Calculated properties

Compound & Symmetry & Case & Functional & Result \\
\hline
calcite-type CrBO3 & - & temperature: 300 & DFT (r2SCAN) & share of the heat-carrying phonons' scattering that is by four-phonon collisions at 300 K by the Boltzmann equation in r2SCAN 2.4 %; free path beyond which half of the heat is carried at 300 K by the Boltzmann equation in r2SCAN 74.6 nm \\
cadmium oxide CdO & F-43m & temperature: 300 & DFT (r2SCAN) & share of the heat-carrying phonons' scattering that is by four-phonon collisions at 300 K by the Boltzmann equation in r2SCAN 20.4 %; free path beyond which half of the heat is carried at 300 K by the Boltzmann equation in r2SCAN 32.9 nm; rise in the lattice thermal conductivity in r2SCAN at 300 K with one isotope of each element 3.6 % \\